Relaxed structures from a DFT study of Au on Si's site next to N on Si's site in Si (Fd-3m)

They can include metastable forms and reference structures, such as a clean host or a free molecule. Learned potentials proposed many of the starting structures, and made any amorphous part.

A periodic cell (AuNSi214, charge -1, net moment 1 μB), relaxed in HSE06:
216
Lattice="16.3327 0 0 0 0 16.3327 0 -16.3327 0" pbc="T T T"
Si 0.681 -15.663 0.663
Si 6.116 -15.657 0.681
Si 11.573 -15.654 0.668
Si 3.397 -12.934 0.69
Si 8.845 -12.93 0.678
Si 14.293 -12.934 0.668
Si 0.677 -10.222 0.695
Si 6.122 -10.206 0.686
Si 11.569 -10.206 0.678
Si 3.399 -7.484 0.682
Si 8.845 -7.483 0.686
Si 14.295 -7.478 0.681
Si 0.682 -4.76 0.672
Si 6.123 -4.761 0.682
Si 11.573 -4.758 0.69
Si 3.398 -2.043 0.672
Si 8.86 -2.038 0.695
Si 14.302 -2.042 0.664
Si 10.205 -14.294 2.035
Si 15.653 -14.296 2.026
Si 7.483 -11.57 2.044
Si 12.933 -11.566 2.035
Si 4.76 -8.843 2.048
Si 10.209 -8.844 2.044
Si 2.038 -6.118 2.045
Si 7.482 -6.121 2.048
Si 4.757 -3.399 2.045
Si 15.657 -3.398 2.039
Si 2.037 -0.685 2.039
Si 12.935 -0.681 2.026
Si 4.757 -14.301 2.052
Si 2.038 -11.581 2.058
Si 15.657 -8.823 2.059
Si 12.94 -6.118 2.052
Si 10.22 -3.399 2.058
Si 7.462 -0.685 2.059
Si 3.391 -15.663 3.417
Si 8.834 -15.651 3.401
Si 14.283 -15.644 3.385
Si 0.674 -12.95 3.413
Si 6.117 -12.93 3.406
Si 11.562 -12.923 3.395
Si 3.395 -10.206 3.408
Si 8.842 -10.203 3.405
Si 14.29 -10.195 3.401
Si 6.119 -7.48 3.413
Si 11.569 -7.478 3.406
Si 0.677 -7.44 3.444
Si 3.399 -4.76 3.407
Si 8.845 -4.756 3.408
Si 14.302 -4.752 3.417
Si 0.675 -2.036 3.409
Si 6.079 -2.038 3.444
Si 11.589 -2.035 3.413
Si 2.032 -14.314 4.786
Si 7.468 -14.297 4.771
Si 12.923 -14.284 4.751
Si 4.756 -11.571 4.771
Si 10.202 -11.563 4.766
Si 15.649 -11.564 4.755
Si 2.039 -8.838 4.768
Si 7.482 -8.843 4.77
Si 12.936 -8.829 4.771
Si 4.757 -6.118 4.776
Si 10.21 -6.117 4.771
Si 15.668 -6.044 4.843
Si 2.04 -3.401 4.772
Si 7.478 -3.4 4.768
Si 12.953 -3.393 4.786
Si 4.683 -0.696 4.843
Si 10.203 -0.677 4.755
Si 15.635 -0.663 4.752
Si 6.1 -15.662 6.137
Si 11.554 -15.639 6.109
Si 3.393 -12.941 6.129
Si 8.833 -12.927 6.125
Si 14.279 -12.915 6.109
Si 0.676 -10.206 6.121
Si 6.114 -10.202 6.131
Si 11.566 -10.194 6.125
Si 3.385 -7.472 6.134
Si 8.841 -7.475 6.13
Si 14.302 -7.461 6.137
Si 11.58 -4.754 6.129
Si 6.112 -4.746 6.133
Si 8.845 -2.037 6.121
Si 0.658 -15.675 6.15
Si 0.698 -4.641 6.245
Si 3.28 -2.059 6.245
Si 14.314 -2.019 6.15
Si 4.687 -14.359 7.497
Si 10.201 -14.287 7.48
Si 15.632 -14.276 7.465
Si 2.036 -11.569 7.484
Si 7.461 -11.58 7.49
Si 12.926 -11.562 7.48
Si 4.754 -8.835 7.492
Si 10.219 -8.822 7.49
Si 15.657 -8.841 7.487
Si 2.049 -6.098 7.52
Si 7.474 -6.115 7.492
Si 12.998 -6.048 7.497
Si 4.739 -3.41 7.518
Si 10.208 -3.397 7.484
Si 7.481 -0.685 7.487
Si 12.915 -0.661 7.465
Si 15.814 -3.081 7.658
Si 1.72 -0.843 7.658
N 0.363 -1.724 8.53
Si 8.846 -15.651 8.843
Si 14.312 -15.673 8.821
Si 6.085 -12.966 8.843
Si 0.675 -12.936 8.839
Si 11.582 -12.943 8.839
Si 3.396 -10.207 8.848
Si 8.853 -10.214 8.845
Si 14.29 -10.207 8.843
Si 11.605 -7.446 8.843
Si 8.846 -4.758 8.847
Si 11.575 -2.036 8.839
Si 3.293 -15.756 8.865
Si 0.673 -7.477 8.854
Si 6.126 -7.487 8.859
Si 3.414 -4.772 8.881
Si 14.395 -4.654 8.865
Si 6.117 -2.034 8.853
Si 15.815 -0.844 9.883
Si 2.043 -14.292 10.205
Si 7.508 -14.266 10.204
Si 12.952 -14.313 10.197
Si 4.759 -11.572 10.206
Si 10.218 -11.579 10.202
Si 15.653 -11.571 10.201
Si 7.493 -8.854 10.21
Si 12.905 -8.869 10.204
Si 2.039 -8.843 10.21
Si 15.593 -6.173 10.216
Si 4.768 -6.128 10.228
Si 10.211 -6.12 10.206
Si 7.482 -3.4 10.209
Si 12.931 -3.404 10.205
Si 10.21 -0.681 10.201
Si 4.813 -0.622 10.216
Au 2.092 -3.454 10.379
Si 0.708 -15.77 11.445
Si 14.408 -2.069 11.445
Si 0.615 -4.875 11.544
Si 3.515 -1.978 11.542
Si 11.587 -15.664 11.558
Si 6.161 -15.607 11.562
Si 3.403 -12.932 11.569
Si 8.865 -12.924 11.566
Si 14.303 -12.948 11.558
Si 0.679 -10.209 11.567
Si 6.128 -10.216 11.569
Si 11.563 -10.226 11.566
Si 3.401 -7.492 11.582
Si 8.855 -7.489 11.569
Si 14.246 -7.522 11.562
Si 6.132 -4.763 11.582
Si 11.571 -4.764 11.569
Si 8.849 -2.04 11.567
Si 15.673 -14.371 12.847
Si 13.01 -0.702 12.847
Si 4.768 -14.288 12.931
Si 10.221 -14.301 12.923
Si 2.04 -11.575 12.927
Si 7.492 -11.574 12.931
Si 12.94 -11.582 12.923
Si 4.764 -8.857 12.934
Si 10.213 -8.853 12.931
Si 15.648 -8.846 12.926
Si 2.018 -6.143 12.929
Si 7.496 -6.125 12.934
Si 12.927 -6.129 12.931
Si 4.782 -3.38 12.929
Si 10.214 -3.401 12.927
Si 15.668 -3.448 12.889
Si 2.087 -0.698 12.888
Si 7.485 -0.677 12.926
Si 0.679 -12.974 14.249
Si 0.701 -2.063 14.234
Si 11.613 -2.04 14.249
Si 8.853 -15.656 14.286
Si 14.309 -15.67 14.26
Si 3.394 -15.649 14.282
Si 6.126 -12.931 14.295
Si 11.575 -12.936 14.285
Si 3.4 -10.218 14.299
Si 8.847 -10.208 14.293
Si 14.295 -10.214 14.286
Si 0.685 -7.503 14.304
Si 6.125 -7.486 14.293
Si 11.57 -7.487 14.295
Si 3.399 -4.761 14.262
Si 8.857 -4.761 14.299
Si 14.287 -4.755 14.283
Si 6.142 -2.046 14.303
Si 2.045 -14.291 15.649
Si 12.943 -14.304 15.632
Si 10.211 -11.572 15.649
Si 15.659 -11.589 15.631
Si 4.755 -6.116 15.643
Si 15.652 -6.121 15.643
Si 2.044 -3.405 15.633
Si 4.76 -0.681 15.642
Si 10.228 -0.687 15.631
Si 15.674 -0.703 15.614
Si 7.487 -14.298 15.653
Si 4.764 -11.574 15.662
Si 2.038 -8.863 15.668
Si 7.485 -8.846 15.656
Si 12.937 -8.848 15.653
Si 10.213 -6.125 15.662
Si 7.502 -3.399 15.668
Si 12.929 -3.406 15.65

A periodic cell (AuNSi214, charge +1, net moment 1 μB), relaxed in HSE06:
216
Lattice="16.3327 0 0 0 0 16.3327 0 -16.3327 0" pbc="T T T"
Si 0.679 -15.657 0.681
Si 6.107 -15.66 0.675
Si 11.563 -15.655 0.694
Si 3.398 -12.942 0.675
Si 8.843 -12.934 0.686
Si 14.291 -12.926 0.693
Si 0.686 -10.201 0.687
Si 6.125 -10.213 0.676
Si 11.569 -10.208 0.688
Si 3.405 -7.488 0.662
Si 8.85 -7.487 0.677
Si 14.296 -7.477 0.689
Si 0.682 -4.758 0.668
Si 6.127 -4.766 0.663
Si 11.577 -4.76 0.684
Si 3.397 -2.043 0.667
Si 8.834 -2.047 0.693
Si 14.293 -2.043 0.683
Si 4.753 -14.301 2.047
Si 15.655 -14.296 2.047
Si 7.484 -11.572 2.044
Si 4.763 -8.853 2.032
Si 10.211 -8.845 2.045
Si 2.046 -6.128 2.022
Si 7.493 -6.123 2.034
Si 4.77 -3.405 2.023
Si 15.66 -3.402 2.041
Si 2.042 -0.687 2.039
Si 12.935 -0.683 2.049
Si 10.204 -14.293 2.054
Si 2.037 -11.597 2.053
Si 12.931 -11.567 2.054
Si 15.658 -8.839 2.052
Si 12.939 -6.113 2.054
Si 10.233 -3.396 2.06
Si 7.473 -0.685 2.054
Si 3.397 -15.668 3.414
Si 8.854 -15.661 3.419
Si 14.297 -15.657 3.406
Si 0.687 -12.977 3.442
Si 6.127 -12.941 3.401
Si 11.571 -12.934 3.415
Si 3.408 -10.226 3.394
Si 8.852 -10.213 3.403
Si 14.298 -10.208 3.411
Si 0.692 -7.473 3.407
Si 6.136 -7.496 3.391
Si 11.579 -7.485 3.405
Si 3.422 -4.78 3.374
Si 8.864 -4.767 3.399
Si 14.308 -4.754 3.418
Si 0.692 -2.052 3.405
Si 6.113 -2.052 3.412
Si 11.619 -2.046 3.448
Si 2.051 -8.857 4.746
Si 4.779 -6.135 4.746
Si 2.069 -3.429 4.738
Si 2.035 -14.369 4.834
Si 7.482 -14.302 4.773
Si 12.942 -14.298 4.773
Si 4.763 -11.589 4.765
Si 10.211 -11.572 4.773
Si 15.664 -11.577 4.768
Si 7.495 -8.854 4.764
Si 12.94 -8.841 4.773
Si 10.229 -6.12 4.77
Si 15.667 -6.108 4.779
Si 7.502 -3.406 4.754
Si 13.013 -3.391 4.841
Si 4.745 -0.694 4.782
Si 10.236 -0.687 4.787
Si 15.66 -0.685 4.763
Si 6.114 -15.667 6.129
Si 3.397 -12.955 6.131
Si 8.853 -12.942 6.129
Si 14.298 -12.934 6.13
Si 0.688 -10.205 6.117
Si 6.134 -10.227 6.12
Si 11.579 -10.209 6.128
Si 3.427 -7.511 6.1
Si 8.865 -7.49 6.122
Si 14.306 -7.473 6.128
Si 0.725 -4.757 6.134
Si 6.152 -4.781 6.103
Si 11.598 -4.754 6.135
Si 3.391 -2.083 6.138
Si 8.856 -2.045 6.127
Si 0.681 -15.786 6.229
Si 11.609 -15.656 6.16
Si 14.437 -2.039 6.235
Si 4.696 -14.368 7.492
Si 10.22 -14.301 7.499
Si 15.689 -14.295 7.495
Si 2.052 -11.561 7.475
Si 7.476 -11.597 7.49
Si 12.941 -11.572 7.494
Si 4.78 -8.857 7.475
Si 10.234 -8.834 7.491
Si 15.661 -8.844 7.481
Si 2.072 -6.155 7.455
Si 7.503 -6.13 7.479
Si 13.009 -6.057 7.495
Si 4.791 -3.43 7.457
Si 10.223 -3.399 7.488
Si 7.487 -0.688 7.484
Si 12.999 -0.701 7.547
Si 15.99 -3.265 7.635
Si 1.893 -1.016 7.637
N 0.97 -2.335 8.559
Si 3.302 -15.783 8.847
Si 8.844 -15.658 8.848
Si 6.087 -12.975 8.84
Si 0.689 -12.904 8.843
Si 3.41 -10.205 8.84
Si 8.843 -10.204 8.842
Si 14.296 -10.197 8.845
Si 0.693 -7.483 8.834
Si 6.12 -7.475 8.834
Si 11.612 -7.446 8.842
Si 3.395 -4.759 8.8
Si 8.855 -4.761 8.844
Si 6.122 -2.052 8.834
Si 14.278 -15.543 8.882
Si 11.561 -12.915 8.85
Si 14.423 -4.667 8.853
Si 11.578 -2.041 8.864
Si 1.897 -3.266 9.868
Si 2.055 -14.279 10.174
Si 7.48 -14.295 10.205
Si 4.767 -11.57 10.196
Si 10.198 -11.558 10.218
Si 15.652 -11.555 10.209
Si 2.046 -8.844 10.198
Si 7.477 -8.84 10.202
Si 12.932 -8.838 10.206
Si 4.749 -6.109 10.193
Si 10.206 -6.13 10.202
Si 15.657 -6.132 10.202
Si 7.485 -3.403 10.2
Si 12.931 -3.427 10.2
Si 4.766 -0.684 10.199
Si 10.205 -0.68 10.213
Au 15.634 -0.71 10.248
Si 12.908 -14.256 10.265
Si 0.674 -4.664 11.433
Si 3.293 -2.037 11.422
Si 6.122 -15.656 11.564
Si 11.542 -15.646 11.588
Si 0.662 -15.52 11.569
Si 3.41 -12.923 11.564
Si 8.832 -12.925 11.57
Si 14.274 -12.876 11.589
Si 0.683 -10.196 11.565
Si 6.118 -10.203 11.563
Si 11.558 -10.187 11.57
Si 3.398 -7.471 11.554
Si 8.836 -7.48 11.564
Si 14.293 -7.484 11.567
Si 6.108 -4.755 11.552
Si 11.562 -4.78 11.571
Si 14.189 -2.084 11.638
Si 8.842 -2.044 11.567
Si 2.031 -6.054 12.85
Si 4.686 -3.39 12.847
Si 4.758 -14.295 12.919
Si 10.187 -14.28 12.944
Si 2.036 -11.569 12.92
Si 7.473 -11.565 12.931
Si 4.754 -8.839 12.92
Si 10.195 -8.835 12.934
Si 15.653 -8.838 12.928
Si 7.473 -6.113 12.921
Si 12.928 -6.13 12.93
Si 10.209 -3.401 12.925
Si 15.654 -3.408 12.907
Si 1.983 -0.693 12.856
Si 7.478 -0.682 12.926
Si 15.605 -14.252 12.951
Si 12.911 -11.534 12.95
Si 12.894 -0.662 12.962
Si 3.369 -15.653 14.249
Si 0.684 -7.444 14.247
Si 6.079 -2.045 14.242
Si 8.831 -15.654 14.3
Si 14.275 -15.646 14.309
Si 0.678 -12.911 14.302
Si 6.114 -12.932 14.292
Si 11.561 -12.923 14.3
Si 3.399 -10.206 14.283
Si 8.84 -10.207 14.292
Si 14.29 -10.187 14.303
Si 6.121 -7.484 14.282
Si 11.563 -7.482 14.297
Si 3.391 -4.753 14.26
Si 8.842 -4.76 14.284
Si 14.288 -4.769 14.285
Si 0.66 -2.034 14.271
Si 11.545 -2.044 14.313
Si 2.03 -14.3 15.64
Si 4.754 -11.57 15.65
Si 2.035 -8.831 15.627
Si 7.482 -8.844 15.649
Si 4.756 -6.118 15.63
Si 15.656 -6.122 15.646
Si 2.035 -3.396 15.63
Si 7.466 -3.395 15.627
Si 12.935 -3.399 15.649
Si 4.74 -0.684 15.624
Si 7.473 -14.291 15.659
Si 12.919 -14.283 15.668
Si 10.2 -11.565 15.661
Si 15.643 -11.556 15.664
Si 12.926 -8.835 15.666
Si 10.206 -6.115 15.654
Si 10.189 -0.677 15.671
Si 15.647 -0.678 15.651

A periodic cell (AuNSi214, net moment 2 μB), relaxed in HSE06:
216
Lattice="16.3327 0 0 0 0 16.3327 0 -16.3327 0" pbc="T T T"
Si 0.678 -15.654 0.673
Si 6.117 -15.657 0.68
Si 11.567 -15.651 0.664
Si 3.398 -12.936 0.685
Si 8.844 -12.931 0.676
Si 14.291 -12.928 0.664
Si 0.677 -10.218 0.689
Si 6.125 -10.211 0.682
Si 11.57 -10.205 0.676
Si 3.403 -7.492 0.691
Si 8.851 -7.485 0.682
Si 14.296 -7.477 0.68
Si 0.681 -4.76 0.681
Si 6.132 -4.763 0.691
Si 11.576 -4.758 0.685
Si 3.4 -2.042 0.681
Si 8.857 -2.038 0.689
Si 14.293 -2.039 0.673
Si 4.756 -14.301 2.049
Si 10.203 -14.293 2.034
Si 15.649 -14.285 2.028
Si 7.484 -11.572 2.043
Si 12.933 -11.563 2.034
Si 4.765 -8.853 2.05
Si 10.212 -8.845 2.043
Si 2.041 -6.121 2.047
Si 7.493 -6.125 2.05
Si 12.941 -6.117 2.049
Si 4.761 -3.401 2.047
Si 15.653 -3.396 2.041
Si 2.036 -0.681 2.041
Si 12.925 -0.677 2.028
Si 2.038 -11.581 2.052
Si 15.659 -8.823 2.056
Si 10.22 -3.398 2.052
Si 7.462 -0.686 2.056
Si 3.39 -15.66 3.416
Si 8.832 -15.651 3.399
Si 14.276 -15.636 3.38
Si 0.672 -12.942 3.413
Si 6.118 -12.932 3.404
Si 11.561 -12.921 3.393
Si 3.398 -10.214 3.408
Si 8.844 -10.205 3.402
Si 14.291 -10.193 3.399
Si 6.126 -7.487 3.408
Si 11.572 -7.478 3.404
Si 0.678 -7.442 3.443
Si 3.402 -4.762 3.404
Si 8.853 -4.758 3.408
Si 14.3 -4.751 3.416
Si 0.673 -2.033 3.406
Si 6.082 -2.038 3.443
Si 11.582 -2.033 3.413
Si 15.629 -0.657 4.741
Si 2.031 -14.311 4.782
Si 7.467 -14.298 4.769
Si 12.92 -14.28 4.751
Si 4.756 -11.578 4.772
Si 10.203 -11.563 4.764
Si 15.649 -11.557 4.757
Si 2.039 -8.843 4.763
Si 7.486 -8.847 4.771
Si 12.938 -8.828 4.769
Si 4.762 -6.123 4.765
Si 10.217 -6.117 4.772
Si 15.666 -6.045 4.837
Si 2.039 -3.4 4.763
Si 7.483 -3.399 4.763
Si 12.95 -3.391 4.782
Si 4.685 -0.694 4.837
Si 10.197 -0.677 4.757
Si 0.647 -15.668 6.139
Si 6.098 -15.664 6.135
Si 11.548 -15.636 6.107
Si 3.39 -12.945 6.132
Si 8.832 -12.928 6.122
Si 14.276 -12.909 6.107
Si 0.678 -10.202 6.125
Si 6.117 -10.208 6.128
Si 11.567 -10.193 6.122
Si 3.397 -7.482 6.121
Si 8.848 -7.478 6.128
Si 14.303 -7.459 6.135
Si 6.122 -4.757 6.121
Si 11.584 -4.751 6.132
Si 8.842 -2.039 6.125
Si 14.308 -2.008 6.139
Si 0.694 -4.636 6.233
Si 3.276 -2.054 6.233
Si 4.685 -14.365 7.498
Si 10.197 -14.285 7.481
Si 15.629 -14.27 7.461
Si 2.036 -11.57 7.485
Si 7.462 -11.585 7.49
Si 12.925 -11.557 7.481
Si 4.758 -8.841 7.489
Si 10.224 -8.823 7.49
Si 15.657 -8.835 7.489
Si 2.043 -6.111 7.49
Si 7.481 -6.118 7.489
Si 13.005 -6.045 7.498
Si 4.75 -3.404 7.49
Si 10.209 -3.396 7.485
Si 7.474 -0.685 7.489
Si 12.91 -0.657 7.461
Si 15.807 -3.072 7.639
Si 1.712 -0.835 7.639
N 0.379 -1.739 8.543
Si 8.842 -15.654 8.843
Si 14.308 -15.668 8.812
Si 6.082 -12.972 8.842
Si 0.673 -12.935 8.837
Si 11.582 -12.942 8.837
Si 3.4 -10.21 8.846
Si 8.857 -10.218 8.842
Si 14.293 -10.202 8.843
Si 6.139 -7.499 8.85
Si 11.611 -7.442 8.842
Si 3.459 -4.819 8.829
Si 8.85 -4.76 8.846
Si 11.575 -2.033 8.837
Si 3.276 -15.761 8.858
Si 0.687 -7.475 8.852
Si 14.401 -4.636 8.858
Si 6.114 -2.048 8.852
Si 15.808 -0.835 9.876
Si 2.039 -14.291 10.204
Si 7.483 -14.292 10.203
Si 12.95 -14.311 10.195
Si 4.761 -11.575 10.205
Si 10.22 -11.581 10.202
Si 15.653 -11.57 10.2
Si 7.5 -8.861 10.21
Si 2.044 -8.846 10.208
Si 12.931 -8.843 10.203
Si 4.786 -6.146 10.226
Si 10.215 -6.121 10.205
Si 15.658 -6.111 10.208
Au 2.079 -3.44 10.244
Si 7.486 -3.404 10.208
Si 12.931 -3.4 10.204
Si 4.751 -0.686 10.208
Si 10.209 -0.681 10.2
Si 0.694 -15.761 11.44
Si 14.401 -2.054 11.44
Si 11.584 -15.66 11.555
Si 6.122 -15.65 11.561
Si 3.402 -12.933 11.566
Si 8.853 -12.936 11.562
Si 14.3 -12.944 11.555
Si 0.681 -10.21 11.564
Si 6.132 -10.22 11.567
Si 11.576 -10.214 11.562
Si 3.413 -7.501 11.577
Si 8.86 -7.492 11.567
Si 14.289 -7.482 11.561
Si 0.665 -4.819 11.623
Si 6.141 -4.773 11.577
Si 11.573 -4.762 11.566
Si 3.459 -2.025 11.623
Si 8.85 -2.042 11.564
Si 15.666 -14.365 12.849
Si 13.005 -0.694 12.849
Si 4.762 -14.294 12.927
Si 10.217 -14.301 12.921
Si 2.04 -11.575 12.925
Si 7.493 -11.579 12.929
Si 12.941 -11.578 12.921
Si 4.772 -8.862 12.936
Si 10.218 -8.853 12.929
Si 15.657 -8.841 12.922
Si 7.501 -6.132 12.936
Si 12.934 -6.123 12.927
Si 4.786 -3.422 12.95
Si 10.215 -3.401 12.925
Si 15.658 -3.404 12.915
Si 2.043 -0.686 12.915
Si 7.481 -0.685 12.922
Si 2.061 -6.146 12.95
Si 0.678 -12.972 14.246
Si 11.611 -2.038 14.246
Si 8.848 -15.657 14.282
Si 14.303 -15.664 14.263
Si 3.397 -15.65 14.286
Si 6.126 -12.937 14.291
Si 11.572 -12.932 14.282
Si 3.403 -10.22 14.296
Si 8.851 -10.211 14.289
Si 14.296 -10.208 14.281
Si 0.686 -7.499 14.303
Si 6.131 -7.491 14.295
Si 11.577 -7.487 14.291
Si 3.413 -4.773 14.305
Si 8.86 -4.763 14.296
Si 14.289 -4.757 14.286
Si 0.687 -2.048 14.278
Si 6.139 -2.046 14.303
Si 2.039 -14.292 15.647
Si 12.938 -14.298 15.632
Si 10.212 -11.572 15.649
Si 15.659 -11.585 15.627
Si 15.657 -6.118 15.645
Si 12.931 -3.399 15.648
Si 4.758 -0.685 15.645
Si 10.224 -0.686 15.627
Si 15.657 -0.685 15.639
Si 7.486 -14.299 15.651
Si 4.765 -11.579 15.657
Si 2.045 -8.861 15.665
Si 7.491 -8.851 15.655
Si 12.939 -8.847 15.651
Si 4.771 -6.132 15.666
Si 10.218 -6.126 15.657
Si 2.044 -3.404 15.65
Si 7.5 -3.406 15.665
